- copper (space group Fm-3m, cubic), Mn_Cu–Ti_Cu defect pair, 108-site supercell, pair separation 3.56 Å, lattice-site separation 3.57 Å, 4 common host neighbors: DFT-r2SCAN (remark: this method missed its lab check on indium's pairs in Cu and Ag) binding energy (positive if they attract) 0.039 eV
- elemental ruthenium (space group P6$_3$/mmc, hexagonal), F-S pair, with F off-centre on a vacant Ru site and S on the Ru site,, separated by 3.62 Å, their lattice sites by 3.79 Å, no host atom adjacent to both, 3 Ru around F, 96-site supercell: PBEsol on rescaled r²SCAN geometries (remark: the same calculation in r2SCAN missed its lab check on indium's pairs in Cu and Ag; may include binding to the vacancy beside F; the interaction reaches far, so further shells and periodic images may matter) binding energy (positive if they attract) 0.199 eV
- molybdenum (space group Im-3m, cubic), pair of substitutional magnesium (replacing molybdenum) and interstitial nitrogen atoms, 108 atoms in the defect-free supercell: DFT-r2SCAN (remark: not checked against measurements; the interaction reaches far, so further shells and periodic images may matter) binding energy (of the most stable configuration found, positive if they attract) 0.715 eV
- NiAl (space group Pm-3m), Cl-O pair (Cl on Ni's site and O off-centre on a vacant Ni site), CsCl type structure, 108-site supercell, 5.19 Å apart, on lattice sites 4.05 Å apart, sharing no host neighbours, O beside 4 Al and 1 Ni: PBEsol on rescaled r²SCAN geometries (remark: not checked against measurements; may include binding to the vacancy beside O; the interaction reaches far, so further shells and periodic images may matter) binding energy (positive if they attract) 0.034 eV
- nickel monosilicide (space group Pnma, orthorhombic), pair of substitutional As on the Si site and off-centre substitutional O on the Ni site, MnP-type, 96-site supercell, pair separation 2.89 Å, lattice-site separation 2.39 Å, no common host neighbors, O coordinated by 3 Si: RPBE on rescaled r²SCAN geometries (remark: not checked against measurements; may include binding to the vacancy beside O) binding energy (positive if they attract) 0.281 eV
- lone platinum (Pt) atom on free-standing pristine monolayer 1H-WSe$_2$, lattice stretched 2% in both in-plane directions: RPBE on r²SCAN+rVV10 geometries (remark: the same calculation in r2SCAN+rVV10 missed its lab check) binding energy (at its deepest site, against the free atom, positive if bound) 1.92 eV
- Sr adatom on free-standing single-layer 1H-MoS$_2$ containing three empty S columns about one ring: r²SCAN+rVV10 (remark: this method missed its lab check; a lower state that displaces an atom of the sheet isn't counted) binding energy (at its deepest site, against the free atom, positive if bound) 5.00 eV, energy relative to bulk Sr (at its deepest site) -3.02 eV, energy relative to an adatom on the pristine sheet (at its deepest site) -3.24 eV
- one Cl atom on free-standing monolayer h-BN with a single B vacancy whose 3 rim atoms are replaced by O: HSE06-D3(BJ) on r²SCAN+rVV10 geometries (remark: barely checked against measurements) binding energy (at its deepest site, against the free atom, positive if bound) 0.50 eV, energy relative to ½ Cl2 (at its deepest site) 0.82 eV, energy relative to an adatom on the pristine sheet (at its deepest site) 0.00 eV
- one Zr atom on free-standing monolayer 1H-MoSe2 with one Mo vacancy: RPBE on r²SCAN+rVV10 geometries (remark: the same calculation in r2SCAN+rVV10 missed its lab check) binding energy (at its deepest site, against the free atom, positive if bound) 11.71 eV, energy relative to the free atom (at the transition state for passing through) -5.61 eV, energy relative to an adatom on the pristine sheet (at its deepest site) -9.82 eV, energy relative to an adatom on the pristine sheet (at the transition state for passing through) -3.72 eV
- one Al atom on defect-free freestanding single-layer 1T-PtS$_2$: RPBE on r²SCAN+rVV10 geometries (remark: the same calculation in r2SCAN+rVV10 missed its lab check; at its deepest site the atom has taken the place of one Pt, which it pushed off) binding energy (at its deepest site, against the free atom, positive if bound) 3.88 eV
- one Re atom on free-standing monolayer 1H-MoS2 with Re in place of one Mo: RPBE on r²SCAN+rVV10 geometries (remark: the same calculation in r2SCAN+rVV10 missed its lab check; a lower state that displaces an atom of the sheet isn't counted) binding energy (at its deepest site, against the free atom, positive if bound) 3.14 eV, energy relative to an adatom on the pristine sheet (at its deepest site) -2.16 eV
- lone vanadium atom on a free-standing one-layer 1H-MoSe$_2$ membrane with a small pore of two neighbouring missing Se columns: HSE06+rVV10 on r²SCAN+rVV10 geometries (remark: the same calculation in r2SCAN+rVV10 missed its lab check) binding energy (at its deepest site, against the free atom, positive if bound) 4.59 eV, energy relative to the free atom (at the transition state for passing through) -3.71 eV, energy relative to an adatom on the pristine sheet (at its deepest site) -2.99 eV, energy relative to an adatom on the pristine sheet (at the transition state for passing through) -2.10 eV
- single Ca adatom on suspended monolayer 1H (trigonal prismatic) MoS$_2$ with one Mo site occupied by Nb: HSE06+rVV10 on r²SCAN+rVV10 geometries (remark: the same calculation in r2SCAN+rVV10 missed its lab check) binding energy (at its deepest site, against the free atom, positive if bound) 3.51 eV, energy relative to the free atom (at the transition state for passing through) 4.11 eV, energy relative to an adatom on the pristine sheet (at its deepest site) -1.96 eV, energy relative to an adatom on the pristine sheet (at the transition state for passing through) 5.65 eV
- one S atom on free-standing monolayer 1H-MoS2 with two S vacancies, one in each face and as close as they can be: r²SCAN+rVV10 (remark: barely checked against measurements) binding energy (at its deepest site, against the free atom, positive if bound) 5.94 eV, energy relative to an adatom on the pristine sheet (at its deepest site) -3.93 eV
- one N atom on free-standing monolayer h-BN with a six-atom hole (one ring): HSE06-D3(BJ) on r²SCAN+rVV10 geometries (remark: barely checked against measurements) binding energy (at its deepest site, against the free atom, positive if bound) 4.73 eV, energy relative to ½ N2 (at its deepest site) 0.14 eV, energy relative to an adatom on the pristine sheet (at its deepest site) -4.53 eV
- one Pb atom on suspended single-layer 1H-MoTe$_2$ with one O substituting for Te on the upper side: rev-vdW-DF2 on r²SCAN+rVV10 geometries (remark: the same calculation in r2SCAN+rVV10 missed its lab check) binding energy (at its deepest site, against the free atom, positive if bound) 1.41 eV, energy relative to an adatom on the pristine sheet (at its deepest site) -0.27 eV